r²SCAN+D3(BJ) predicts that ScSeF (C2/m) (remark: doubtful: two programs disagree under rev-vdW-DF2) has a mean distance from the Sc site to its first shell of neighbours of 2.175 Å.

r²SCAN predicts that Sn5Co2Sc4 (C2/m, #12) has a mean distance from the Sc site to its first shell of neighbours of 3.275 Å.